Calculated properties

| Crystal | Symmetry | System | Theory | Remark | Result |
|---|---|---|---|---|---|
| sinoite (disilicon dinitride oxide) | - | N-site C paired with an O vacancy, q = 0, point group C1 | RPBE at r2SCAN's lattice | - | ⟨d(C–Si)⟩ over 3 Si neighbors of the defect C 1.831 Å |
| dissociation of adsorbed CHC to adsorbed CH and C on the Si termination of PtSi(011) (cell with b < a < c) | - | - | r2SCAN+rVV10//rev-vdW-DF2 | not checked against measurements; the surface itself rearranges | reaction energy with each species adsorbed separately 1.85 eV |
| 4H-carborundum | - | Fe at an interstitial site, 4H polytype, charge 0, spin 1, about C3v symmetry, nucleus: Si with 4 C at 1.84 to 1.88 Å, 3.67 Å from the atom with the most spin | DD-PBE0 on HSE06 geometries | the isotropic part lacks core polarization | isotropic part of the ²⁹Si hyperfine tensor 8.02 MHz; axial component b of the ²⁹Si hyperfine tensor (A∥ = a + 2b) -0.08 MHz |
| non-crystalline Al₂O₃ carrying 7.2 OH per nm² of surface | - | Cl atom (bonded to Al of the surface) of reacted SiHCl3 (split into Cl2H2OSi (with OH from the slab, with no bond to the surface) and Cl (on Al)), surface coverage 0.90 nm⁻² | r2SCAN on r2SCAN+rVV10 geometries | one small patch, and a learned potential made the glass; the surface is metastable, as it has a lower form; other products may be lower | ground-state Bader charge of Cl -0.83 e; Bader charge on Cl in the core-hole state, including the charge of the hole 0.01 e; extra electrons in the adsorbate's Bader volumes with the core hole relative to the ground state (overestimate of charge transfer) 0.13 |
| near-interface Si dangling bond with three O back-bonds at SiO₂/Si-strained Si₀.₇₅Ge₀.₂₅(001) | - | 3.6 Å into the amorphous SiO2 from interface 2, total charge 0, reaction: Si-H + HF → Si-F + H2 | RPBE + transition-state theory with a kT/h prefactor | one path at one site in one model; not checked against measurements | log10 of the zero-point-energy-corrected forward reaction frequency in Hz (s⁻¹) at 125 °C -4.9; log10 of the zero-point-energy-corrected forward reaction frequency in Hz (s⁻¹) at 400 °C 2.6 |
| CH₃NH₂* dissociation to CH₃NH* + H* at the (101̄1) surface of ruthenium | - | - | optB88-vdW//rev-vdW-DF2 | the same calculation in rev-vdW-DF2 missed its lab check | reaction barrier measured from the adsorbed reactant 0.93 eV; Ea,app (from the gas-phase reactant) -0.51 eV |
| AlMe2(OiPr) adsorbed on a free monolayer of MoS2, with one top S in 16 missing | - | non-dissociative adsorption, θ = 0.72 nm⁻² | RPBE-D3//r2SCAN+rVV10 | not checked against measurements; counts from the monomer, though the vapour can be largely dimers | adsorption energy (negative if bound) -0.80 eV |
| Re adatom on free-standing graphene with a F-passivated six-atom pore (one ring missing), one F on each of the 6 rim atoms | - | - | HSE06+rVV10 on r2SCAN+rVV10 geometries | the same calculation in r2SCAN+rVV10 missed its lab check; a lower state that displaces an atom of the sheet isn't counted | ΔE at the most stable site, relative to an adatom on the defect-free sheet -0.57 eV |
| heavily indium-doped 3C-SiC (F-43m, doping concentration 1.8×10²¹ cm⁻³, 3.7% C-site substitution) | - | periodically repeated neutral dopants, lattice constants fixed at the undoped r2SCAN values, no SOC | HSE06 on r2SCAN geometries | not checked against measurements | calculated mean energy of the second-lowest minority-spin In p level in the gap (above the valence band edge) 2.41 eV; calculated bottom of the second-lowest minority-spin In p level in the gap (above the valence band edge) 2.41 eV; calculated top of the second-lowest minority-spin In p level in the gap (above the valence band edge) 2.41 eV; filling of the second-lowest minority-spin In p level in the gap 64 %; share on In of the second-lowest minority-spin In p level in the gap 29 % |
| cubic yttrium sesquioxide | Ia3̄, cubic | Ag at an interstitial site | HSE06 | the guest may have taken a host atom's site; this charge state isn't settled | nearest-neighbour Ag–O distance, charge state -2 2.28 Å |
| the gas-phase dissociation BMe3(OH2) → BMe2(OH2) + CH3 | - | - | CCSD(T)//ωB97X-D3(BJ) | not checked against measurements | BDE(0 K) 4.27 eV |
| gaseous SnH2F | - | name: fluorodihydridotin | ωB97M-V//ωB97X-D3(BJ) | not checked against measurements | IP_vert 9.03 eV; AIE 8.04 eV; vertical electron affinity EA_v 1.75 eV; EA_ad 2.35 eV; vertical detachment energy (VDE) of the anion 2.78 eV |